According to HSE06@PBE, Ga2SeS (P-3m1, no. 164) has a calculated bandgap energy of 2.10 eV.
At the GW (G0W0@HSE06) level, germanium carbide (GeC) (P6_3/mmc, no. 194) (under uniaxial strain of -1.2% in the [0001] direction) shows a calculated bandgap energy of 0.96 eV.
According to r2SCAN, CaWO4 (I41/a) (-3% uniaxial strain along [001]) has a calculated bandgap energy of 4.44 eV.
At the HSE03 level, Hf3ZrS5Se3 (P3m1, no. 156) shows a calculated bandgap energy of 0.61 eV.
According to B1WC, Na4Y2ScInSe8 (C2/m, no. 12) has a calculated bandgap energy of 1.35 eV.
According to DD-PBE0, Ga5Al3P8 (Amm2, no. 38) has a calculated bandgap energy of 2.13 eV.
At the MS-PBEl level, CrB (Cmcm) (+1.5% shear strain between [001] and [010]) shows a calculated bandgap energy of 0.00 eV. When unstrained CrB (orthorhombic, Bf type, Cmcm) is measured, the band gap is 0 eV (metallic, no gap).
At the HSE06 level, BaSrRu2Rh4In8 (P2/m) shows a calculated bandgap energy of 0.00 eV.